transition-state theory on HSE06-D3(BJ)//r²SCAN+rVV10 predicts that the reaction [C4H8O]H* + HfCl4 → [C4H8O]HfCl3* + HCl at a full inhibitor layer of butanal (bound by butanal + H* → C4H9O*; 3.0 per nm²) on hydroxylated ZrO$_2$($\bar{1}$11) in the monoclinic phase, with 4.5 bridging OH/nm² (1.33 nm² cell, gas at 10 Pa) (remark: not checked against measurements; an unconfirmed saddle; the separated products may be too high; with estimated vibrations) has a log10 of the net rate per site in s⁻¹, ignoring competing reactions (150 °C) of 4.2, a log10 of the net rate per site in s⁻¹, ignoring competing reactions (250 °C) of 4.1 and a log10 of the net rate per site in s⁻¹, ignoring competing reactions (350 °C) of 4.1.
transition-state theory on r²SCAN+rVV10 predicts that the reaction [C5H4N]* + Ru(dmbd)(CO)3 → [C5H4N]Ru(dmbd)(CO)2* + CO (Ru(dmbd)(CO)3 = tricarbonyl(2,3-dimethylbutadiene)ruthenium) at a full inhibitor layer of pyridine (bound by pyridine → C5H4N* + ½ H2; 4.7 per nm²), less one molecule per cell, on bare Cu(111) surface (1.48 nm² cell, gas at 10 Pa) (remark: not checked against measurements; from a constrained structure, not a true saddle; the final products' energy is unknown; with estimated vibrations) has a log10 of the net rate per site in s⁻¹, ignoring competing reactions (150 °C) of -41.2, a log10 of the net rate per site in s⁻¹, ignoring competing reactions (250 °C) of -34.0 and a log10 of the net rate per site in s⁻¹, ignoring competing reactions (350 °C) of -29.1.
transition-state theory on optB88-vdW//r²SCAN+rVV10 gives the reaction BuCCH → C6H10(HO)* (in which the surface's Si-O bond parts, with what it took from the surface in brackets; BuCCH = 1-hexyne) on a-SiO$_2$ with an OH site density of 4.1 sites/nm² (1.45 nm² cell, gas at 10 Pa) (remark: r2SCAN+rVV10 missed its lab check on sticking probabilities; one patch of a glass that a learned potential made; the slab has a lower form; with estimated vibrations) a log10 of the net rate per site in s⁻¹, ignoring competing reactions (150 °C) of -15.8, a log10 of the net rate per site in s⁻¹, ignoring competing reactions (250 °C) of -13.0, a log10 of the net rate per site in s⁻¹, ignoring competing reactions (350 °C) of -11.2 and a log10 of the net rate per site in s⁻¹, ignoring competing reactions (450 °C) of -9.9.
transition-state theory on r²SCAN+rVV10 predicts that the reaction [C4H9S]* + MoCl5 → Cl* + [C4H9S]MoCl4 at a full inhibitor layer of butanethiol (bound by BuSH + OH* → C4H9S* + H2O; 5.6 per nm²), less one molecule per cell, on Cu$_2$O(100) with 5.6 bridging OH per 100 Å² (model for the native oxide on copper) (1.43 nm² cell, gas at 10 Pa) (remark: not checked against measurements; from a constrained structure, not a true saddle; the products lie above the transition state; with estimated vibrations) has a log10 of the net rate per site in s⁻¹, ignoring competing reactions (250 °C) of 1.4, a log10 of the net rate per site in s⁻¹, ignoring competing reactions (400 °C) of 2.6 and a log10 of the net rate per site in s⁻¹, ignoring competing reactions (550 °C) of 1.9.
transition-state theory on rev-vdW-DF2//r²SCAN+rVV10 gives the reaction [C4H10N]H* + Hf(NMe2)4 → [C4H10N]Hf(NMe2)3* + HNMe2 (Hf(NMe2)4 = tetrakis(dimethylamido)hafnium) at a full inhibitor layer of butylamine (bound by BuNH2 → C4H11N*; 1.7 per nm²) on amorphous Si3N4 with 4.3 NH2 and 4.3 NH per nm² (1.16 nm² cell, gas at 10 Pa) (remark: not checked against measurements; an unconfirmed saddle; its edge-sharing tetrahedra may be unusually reactive; one patch of a glass that a learned potential made; other bonds change too; the slab has a lower form; with estimated vibrations) a log10 of the net rate per site in s⁻¹, ignoring competing reactions (150 °C) of -5.0, a log10 of the net rate per site in s⁻¹, ignoring competing reactions (250 °C) of -5.4 and a log10 of the net rate per site in s⁻¹, ignoring competing reactions (350 °C) of -5.7.
transition-state theory on optB88-vdW//r²SCAN+rVV10 predicts that the reaction Ru(tmm)(CO)3 → Ru(tmm)(CO)2* + CO* (Ru(tmm)(CO)3 = tricarbonyl(trimethylenemethane)ruthenium) at a full inhibitor layer of trichloro(propyl)silane (bound by Si(nPr)Cl3 → SiC3H7Cl2* + Cl*; 1.7 per nm²), less one molecule per cell, on clean TiN(100) surface (1.78 nm² cell, gas at 10 Pa) (remark: not checked against measurements; a by-product's leaving isn't counted; from a constrained structure, not a true saddle; its electronic state is in doubt; the product can fall back, so it assumes a further step that takes 1 s; with estimated vibrations) has a log10 of the net rate per site in s⁻¹, ignoring competing reactions (150 °C) of -3.5, a log10 of the net rate per site in s⁻¹, ignoring competing reactions (250 °C) of -4.9 and a log10 of the net rate per site in s⁻¹, ignoring competing reactions (350 °C) of -6.2.
transition-state theory on optB88-vdW//r²SCAN+rVV10 predicts that the reaction MeSH → SMe* + H* (by S-H scission; MeSH = methanethiol) on bare W(110) surface (1.13 nm² cell, gas at 10 Pa) (remark: r2SCAN+rVV10 missed its lab check on sticking probabilities; an upper limit; no saddle was found) has a log10 of the net rate per site in s⁻¹, ignoring competing reactions (150 °C) of 4.6, a log10 of the net rate per site in s⁻¹, ignoring competing reactions (250 °C) of 4.5, a log10 of the net rate per site in s⁻¹, ignoring competing reactions (350 °C) of 4.5 and a log10 of the net rate per site in s⁻¹, ignoring competing reactions (450 °C) of 4.5.
transition-state theory on rev-vdW-DF2//r²SCAN+rVV10 gives the reaction Ru(acac)2(CO)2 → Ru(acac)2(CO)* + CO (Ru(acac)2(CO)2 = bis(acetylacetonato)dicarbonylruthenium) on amorphous MoO3 with 4.1 OH per nm² (a model of molybdenum's native oxide) (1.46 nm² cell, gas at 10 Pa) (remark: this method missed its lab check on sticking probabilities; an upper limit; from a constrained structure, not a true saddle; its electronic state is in doubt; one patch of a glass that a learned potential made; with estimated vibrations) a log10 of the net rate per site in s⁻¹, ignoring competing reactions (150 °C) of -15.8, a log10 of the net rate per site in s⁻¹, ignoring competing reactions (250 °C) of -13.7, a log10 of the net rate per site in s⁻¹, ignoring competing reactions (350 °C) of -12.2 and a log10 of the net rate per site in s⁻¹, ignoring competing reactions (450 °C) of -11.1.
transition-state theory on optB88-vdW//r²SCAN+rVV10 predicts that the reaction Mo(C6H6)2 → Mo(C6H6)* + C6H6 at a full inhibitor layer of aniline (bound by aniline + OH* → C6H6N* + H2O; 4.5 per nm²), less one molecule per cell, on a-Al$_2$O$_3$ with an OH site density of 7.2 sites/nm² (1.11 nm² cell, gas at 10 Pa) (remark: not checked against measurements; a structure isn't fully relaxed; from a constrained structure, not a true saddle; one patch of a glass that a learned potential made; the constraint may raise the top; the slab has a lower form; with estimated vibrations) has a log10 of the net rate per site in s⁻¹, ignoring competing reactions (150 °C) of -49.0, a log10 of the net rate per site in s⁻¹, ignoring competing reactions (250 °C) of -39.5 and a log10 of the net rate per site in s⁻¹, ignoring competing reactions (350 °C) of -33.0.
transition-state theory on r²SCAN+rVV10 gives the reaction Ru(tmm)(CO)3 → C7H5O3Ru* + H* (by C-H scission; Ru(tmm)(CO)3 = tricarbonyl(trimethylenemethane)ruthenium) at a full inhibitor layer of trimethoxy(propyl)silane (bound by Si(nPr)(OMe)3 → SiC5H13O2* + CH2O* + ½ H2; 2.0 per nm²) on bare Mo(110) surface (1.54 nm² cell, gas at 10 Pa) (remark: not checked against measurements; an unconfirmed saddle; assumes that the H is carried off; with estimated vibrations) a log10 of the net rate per site in s⁻¹, ignoring competing reactions (150 °C) of -2.0, a log10 of the net rate per site in s⁻¹, ignoring competing reactions (250 °C) of -2.2 and a log10 of the net rate per site in s⁻¹, ignoring competing reactions (350 °C) of -2.3.
transition-state theory on rev-vdW-DF2//r²SCAN+rVV10 gives the reaction Ru(dmbd)(CO)3 → C9H9O3Ru* + H* (by C-H scission; Ru(dmbd)(CO)3 = tricarbonyl(2,3-dimethylbutadiene)ruthenium) at a full inhibitor layer of aniline (bound by aniline → C6H6N* + ½ H2; 1.9 per nm²) on bare Ru(0001) surface (1.57 nm² cell, gas at 10 Pa) (remark: not checked against measurements; an unconfirmed saddle; other bonds change too; with estimated vibrations) a log10 of the net rate per site in s⁻¹, ignoring competing reactions (150 °C) of 4.2, a log10 of the net rate per site in s⁻¹, ignoring competing reactions (250 °C) of 4.1 and a log10 of the net rate per site in s⁻¹, ignoring competing reactions (350 °C) of 4.1.
transition-state theory on rev-vdW-DF2//r²SCAN+rVV10 predicts that the reaction O-H* + HfCp2Cl2 → O-Hf(C5H5)2Cl* + HCl (HfCp2Cl2 = dichlorobis(cyclopentadienyl)hafnium) at a full inhibitor layer of acetic acid (bound by AcOH + OH* → C2H3O2* + H2O; 6.7 per nm²), less one molecule per cell, on a-HfO$_2$ with an OH site density of 6.7 sites/nm² (1.19 nm² cell, gas at 10 Pa) (remark: not checked against measurements; a lower path may exist; a surface atom is drawn up, over an unknown barrier; an unconfirmed saddle; one patch of a glass that a learned potential made; with estimated vibrations) has a log10 of the net rate per site in s⁻¹, ignoring competing reactions (150 °C) of -16.9, a log10 of the net rate per site in s⁻¹, ignoring competing reactions (250 °C) of -13.8 and a log10 of the net rate per site in s⁻¹, ignoring competing reactions (350 °C) of -11.6.
transition-state theory on r²SCAN+rVV10 predicts that the reaction [C5H14NSi]* + MoO2Cl2 → Cl* + [C5H14NSi]MoO2Cl* at a full inhibitor layer of (dimethylamino)trimethylsilane (bound by SiMe3(NMe2) → SiC5H14N* + ½ H2; 2.0 per nm²) on bare Co(0001) surface (1.47 nm² cell, gas at 10 Pa) (remark: not checked against measurements; an upper limit; other bonds change too; with estimated vibrations) has a log10 of the net rate per site in s⁻¹, ignoring competing reactions (250 °C) of 4.2, a log10 of the net rate per site in s⁻¹, ignoring competing reactions (400 °C) of 4.2 and a log10 of the net rate per site in s⁻¹, ignoring competing reactions (550 °C) of 4.1.
transition-state theory on optB88-vdW//r²SCAN+rVV10 predicts that the reaction O-H* + Ru(EtCp)2 → O-Ru(EtCp)* + EtCpH (Ru(EtCp)2 = bis(ethylcyclopentadienyl)ruthenium) at a full inhibitor layer of butanethiol (bound by BuSH + OH* → C4H9S* + H2O; 2.7 per nm²), less one molecule per cell, on a-TiO$_2$ with an OH site density of 4.1 sites/nm² (1.46 nm² cell, gas at 10 Pa) (remark: not checked against measurements; one patch of a glass that a learned potential made; with estimated vibrations) has a log10 of the net rate per site in s⁻¹, ignoring competing reactions (150 °C) of -12.8, a log10 of the net rate per site in s⁻¹, ignoring competing reactions (250 °C) of -10.6 and a log10 of the net rate per site in s⁻¹, ignoring competing reactions (350 °C) of -9.2.
transition-state theory on r²SCAN+rVV10 predicts that the reaction Ru(cymene)(chd) → Ru(cymene)* + chd (Ru(cymene)(chd) = (1,3-cyclohexadiene)(p-cymene)ruthenium) on AlN(0001) with 0.75 ML NH$_2$ + 0.25 ML NH$_3$ on the surface Al atoms (1.00 nm² cell, gas at 10 Pa) (remark: this method missed its lab check on sticking probabilities; a lower path may exist; an upper limit; crowded by its periodic images; from a constrained structure, not a true saddle; the polar slab has an unscreened field; with estimated vibrations) has a log10 of the net rate per site in s⁻¹, ignoring competing reactions (150 °C) of -27.4, a log10 of the net rate per site in s⁻¹, ignoring competing reactions (250 °C) of -22.5, a log10 of the net rate per site in s⁻¹, ignoring competing reactions (350 °C) of -19.2 and a log10 of the net rate per site in s⁻¹, ignoring competing reactions (450 °C) of -16.8.
transition-state theory on HSE06-D3(BJ)//r²SCAN+rVV10 gives the reaction Mo(C6H6)2 → Mo(C6H6)* + C6H6 on a-Ta$_2$O$_5$ with an OH site density of 4.7 sites/nm² (1.27 nm² cell, gas at 10 Pa) (remark: r2SCAN+rVV10 missed its lab check on sticking probabilities; a lower path may exist; a structure isn't fully relaxed; one patch of a glass that a learned potential made; the adsorbed product is no minimum; the products lie above the transition state; the slab has a lower form; with estimated vibrations) a log10 of the net rate per site in s⁻¹, ignoring competing reactions (150 °C) of -18.5, a log10 of the net rate per site in s⁻¹, ignoring competing reactions (250 °C) of -12.7, a log10 of the net rate per site in s⁻¹, ignoring competing reactions (350 °C) of -10.1 and a log10 of the net rate per site in s⁻¹, ignoring competing reactions (450 °C) of -8.3.
transition-state theory on rev-vdW-DF2//r²SCAN+rVV10 gives the reaction Mo(PhEt)2 → C16H19Mo* + H* (by C-H scission; Mo(PhEt)2 = bis(ethylbenzene)molybdenum) on bare Pt(111) surface (1.07 nm² cell, gas at 10 Pa) (remark: this method missed its lab check on sticking probabilities; a structure isn't fully relaxed; assumes that the H is carried off; crowded by its periodic images; its electronic state is in doubt; the adsorbed molecule has a nearly broken bond; with estimated vibrations) a log10 of the net rate per site in s⁻¹, ignoring competing reactions (150 °C) of 1.0, a log10 of the net rate per site in s⁻¹, ignoring competing reactions (250 °C) of 3.6, a log10 of the net rate per site in s⁻¹, ignoring competing reactions (350 °C) of 4.1 and a log10 of the net rate per site in s⁻¹, ignoring competing reactions (450 °C) of 4.0.
transition-state theory on r²SCAN+rVV10 predicts that the reaction O-H* + HfCl4 → O-HfCl3* + HCl at a full inhibitor layer of aniline (bound by aniline + OH* → C6H6N* + H2O; 4.3 per nm²) on a-InGaZnO$_4$ with an OH site density of 6.9 sites/nm² (1.16 nm² cell, gas at 10 Pa) (remark: not checked against measurements; from a constrained structure, not a true saddle; one patch of a glass that a learned potential made; the slab has a lower form; the top may be a constrained point on the way into the layer; with estimated vibrations) has a log10 of the net rate per site in s⁻¹, ignoring competing reactions (150 °C) of -12.8, a log10 of the net rate per site in s⁻¹, ignoring competing reactions (250 °C) of -10.8 and a log10 of the net rate per site in s⁻¹, ignoring competing reactions (350 °C) of -9.4.